* tetragonal ScAlV2O8 [No. 119]: SCAN (remark: doubtful: it includes the strain energy of another functional's geometry) mixing enthalpy with respect to I41/amd ScVO4 and I41/amd AlVO4 76.97 meV per atom
* Mg2BiPO6 [Cmcm]: MACE-MPA-0 (machine-learned potential) ΔHf -2.46 eV atom⁻¹
* orthorhombic Ag2HgSI2 [No. 36], (100) face, film thickness 6.8 Å: DFT-HSE06 IP 6.52 eV
* hexagonal AgGa3Al [No. 186], neutral Ag-site vacancy, calculated in a cell of 40 atoms: DFT-r2SCAN (remark: doubtful) density of states N(E) averaged over approximately EF ± 0.4 eV 0.322 states/eV per atom
* 3R-GaSe, Ta substitutional on Se (site 1 of 2), doped with 12.5% tantalum: rev-vdW-DF2 unit cell dimension a 3.834 Å, cell length c 22.21 Å, average bond length at the dopant site (3 nearest neighbors) 2.679 Å, lattice volume change on a per-atom basis -5.421 %
* monoclinic MgZn3S2Te2 [No. 6]: RS-DDH calculated electronic band gap 1.69 eV
* NbZn2Ga [P4/mmm]: rMS-RPBEl density of states N(E) averaged over approximately EF ± 0.4 eV 0.224 states/eV per atom
* HfCoNiGa [F-43m], Ge substituting for Ga, 1 in 8: DFT-PBEsol (remark: doubtful) total spin moment per cell 0.000 Bohr magnetons